Q: What does MS-B86bl give for tetragonal Au2BrI in P42cm?
A: The conduction-band effective mass is 0.54 m0.

Q: What does r2SCAN+D3(BJ)-ATM give for BaCaBiSbO6 in R3?
A: The conduction-band effective mass is 0.48 m0.

Task: estimate the DFT (PBEsol) result for tetragonal Rb2ZnSiTe4 in I-42m.
Answer: conduction-band effective mass 0.34 m0

Q: What does rev-vdW-DF2 give for trigonal SrCaNBr in P-3m1?
A: The conduction-band effective mass is 0.75 m0.

Task: estimate the DFT (LDA) result for monoclinic CsHSe in P21/m.
Answer: conduction-band effective mass 0.32 m0

Q: What does DFT (r2SCAN) give for cubic NaLi2P in Fm-3m?
A: The conduction-band effective mass is 0.32 m0.

Task: estimate the DFT (r2SCAN) result for monoclinic SnZrGe2O7 in C2 (remark: doubtful).
Answer: conduction-band effective mass 1.19 m0

Q: What does rVV10 give for SnC2N2O2 in P-1?
A: The conduction-band effective mass is 1.95 m0.

Task: estimate the DFT (r2SCAN) result for tetragonal Ba2MgTe2F2 in P-4m2.
Answer: conduction-band effective mass 0.41 m0

Q: What does vdW-DF2 give for cubic Ba3MgO4 in Pm-3m?
A: The conduction-band effective mass is 0.23 m0.

Q: What does r2SCAN+D4 give for tetragonal ZnBiO2I in I4mm?
A: The conduction-band effective mass is 0.28 m0.

Task: estimate the DFT (LDA) result for tetragonal KRbMg2Bi2 in P4mm.
Answer: conduction-band effective mass 0.05 m0

Task: estimate the N12 result for tetragonal MgZnSi2P4 in I-4.
Answer: conduction-band effective mass 0.35 m0

Task: estimate the PBEsol+U+D3(BJ)-ATM result for cubic Zn6ZrO8 in Fm-3m.
Answer: conduction-band effective mass 0.22 m0

Q: What does DFT (PBEsol) give for rhombohedral InGa6P7 in R3m (remark: doubtful)?
A: The conduction-band effective mass is 0.19 m0.

Q: What does rMS-RPBEl give for orthorhombic LuAuOSe in Cmme?
A: The conduction-band effective mass is 0.87 m0.

Task: estimate the LDA+SOC result for monoclinic NaLiLaScTe4 in P2/m (remark: doubtful).
Answer: conduction-band effective mass 0.53 m0

Task: estimate the WC result for monoclinic Rb2HfCl2I4 in C2/m (remark: doubtful).
Answer: conduction-band effective mass 1.42 m0

Q: What does MVS give for monoclinic ZnC2N2S2 in C2/m?
A: The conduction-band effective mass is 1.08 m0.

Task: estimate the DFT (PBEsol) result for orthorhombic K2Li2ZrSe4 in C222.
Answer: conduction-band effective mass 1.06 m0

Q: What does AM05 give for tetragonal Ga4AlP5 in I-4m2 (remark: doubtful)?
A: The conduction-band effective mass is 0.34 m0.

Task: estimate the hybrid DFT (HSE06) result for monoclinic Cs3La2ScS6 in Cm (remark: doubtful).
Answer: conduction-band effective mass 0.64 m0

Q: What does r2SCAN+D4 give for NaLi4NBr2 in R-3m?
A: The conduction-band effective mass is 0.34 m0.

Q: What does DFT (PBEsol) give for Mg2Zn2Se3Te in Cm?
A: The conduction-band effective mass is 0.43 m0.